Computed values

| formula | symmetry | case | functional | result |
|---|---|---|---|---|
| Cu2InSm2 | Cmmm, orthorhombic | keeping the Sm2Ni2In lattice | GGA-PBEsol | mean nearest-neighbor separation 2.675 Å; average distance from the Cu site to its 2 nearest neighbors 2.402 Å |
| FeNi4Pt | C2/m, monoclinic | applied [001]–[010] shear of +1.8% | GGA-PBEsol | mean nearest-neighbor separation 2.471 Å; shortest Pt–X distance (X in the first shell) 2.525 Å; longest Pt bond length in the first coordination shell 2.567 Å |
| MnP-type PdSn | - | +1.5% uniaxial deformation along [100], cell otherwise fixed | r²SCAN | mean nearest-neighbor separation 2.679 Å; shortest Sn–X distance (X in the first shell) 2.679 Å; longest Sn bond length in the first coordination shell 2.828 Å |
| Ge4HfNi4Zr2 | Immm, orthorhombic | +1% uniaxial deformation along [100], cell otherwise fixed | r²SCAN | mean nearest-neighbor separation 2.497 Å; shortest Hf–X distance (X in the first shell) 2.750 Å; longest Hf bond length in the first coordination shell 2.763 Å |
| Zr2FePd | P4/mmm | spins 120° spiral | GGA-PBEsol | mean nearest-neighbor separation 2.760 Å |
| AuCs5O2Se | P4/mmm, tetragonal | keeping the Cs5AuO2Te lattice | HSE | mean nearest-neighbor separation 2.775 Å; average distance from the Se site to its 12 nearest neighbors 4.034 Å |
| N2W | R-3m, rhombohedral | - | r²SCAN | mean nearest-neighbor separation 2.094 Å; a-axis length 3.324 Å; unit cell dimension c 9.185 Å; average distance from the N site to its 3 nearest neighbors 2.094 Å |
| Nb2AlC MAX phase | P63/mmc | +2.4% shear strain between [1-100] and [11-20] | r²SCAN | mean nearest-neighbor separation 2.346 Å; shortest C–X distance (X in the first shell) 2.174 Å; longest C bond length in the first coordination shell 2.195 Å |